| Formula | Case | Method | Remark | Result |
|---|---|---|---|---|
| bare Ru(0001) | band of the up-and-down vibration of H bonded to three Ru (one mode per cell) at the reacting site before the step C5H5* + H* → CpH (earlier: CpH dissociates at a bond to H), 1.0 nm² cell | r²SCAN+rVV10 | not checked against measurements | IR intensity per cell from the dynamic dipole normal to the surface 0.1 km/mol |
| a-HfO2 terminated by OH at an areal density of 6.7 nm⁻² | band of the bend of OH bonded to two Hf (mixed with the antisymmetric Hf-O stretch of OH bonded to two Hf; the 3rd highest in wavenumber of 4 such; one mode per cell) at the reacting site after the step O-H* + HfCl4 → O-HfCl3* + HCl, cell covering 1.2 square nanometres | GGA-PBEsol | not checked against measurements; one small patch, and a learned potential made the glass; the product may have lower forms | IR intensity per cell from the dynamic dipole normal to the surface 9.6 km/mol |
| pristine TiN(100) | band of the rock of CH3 bonded to Si (the highest in wavenumber of 3 such; 3 modes per cell) at the reacting site after the step SiMe3Cl → SiMe3* + Cl*, cell covering 1.2 square nanometres | rev-vdW-DF2 | not checked against measurements; the product may have lower forms | IR intensity per cell from the dynamic dipole normal to the surface 60 km/mol |
| OH/H-terminated Si(100)-(2×1) (one of each per dimer, all OH on the same side of the dimer row) | band of the Hf-O stretch of O bonded to Hf and Si (mixed with the motion of the slab's own bonds; Si-O stretch of O bonded to Hf and Si; one mode per cell) at the reacting site before the step O-H* + O-HfCl3* → (O)2HfCl2* + HCl (earlier: HfCl4 binds at O-H and loses Cl as HCl), cell covering 1.2 square nanometres | rev-vdW-DF2 | not checked against measurements | IR intensity per cell from the dynamic dipole normal to the surface 2.2 km/mol |
| adsorbate-free Mo(110) | band of the up-and-down vibration of H bonded to three Mo (mixed with the in-plane vibration of H bonded to three Mo; one mode per cell) at the reacting site before the step SiH3* → SiH2* + H* (earlier: SiH4 dissociates at its bond to H), cell covering 1.1 square nanometres | rev-vdW-DF2 | not checked against measurements | IR intensity per cell from the dynamic dipole normal to the surface 0.1 km/mol |
| bare Ge(100), with buckled dimers (p(2×2)) | band of the antisymmetric deformation of CH3 bonded to Si (mixed with the umbrella of CH3 bonded to N; 6 modes per cell) at the reacting site after the step SiMe3(NMe2) → SiMe3* + NMe2*, 1.3 nm² cell | GGA-PBEsol | not checked against measurements; the product may have lower forms; rough, from few k-points | in-plane IR intensity per cell (x + y) 49 km/mol |
| α-cristobalite SiO2(101) with 4.9 single silanols per nm² | band of the O-H stretch of hydrogen-bonded OH bonded to Si (one mode per cell) at the reacting site after the step O-HfBr3* + NH3 → O-HfBr2(NH2)* + HBr (earlier: HfBr4 binds at O-H and loses Br as HBr), 1.6 nm² cell | r²SCAN+rVV10 | not checked against measurements; the product may have lower forms | IR intensity per cell from the dynamic dipole normal to the surface 310 km/mol |
| β-Si3N4(0001) with surface densities of 6.0 nm⁻² for NH2 and 6.0 nm⁻² for NH | band of the symmetric Mo-Cl stretch of Cl bonded to Mo (one mode per cell) at the reacting site after the step N-H* + MoCl5 → N-MoCl4* + HCl, cell covering 1.5 square nanometres | GGA-PBEsol | not checked against measurements; other bonds also changed, which the equation doesn't show; the product may have lower forms; less sure, as it couples to atoms that were held | IR intensity per cell from the dynamic dipole normal to the surface 2.8 km/mol |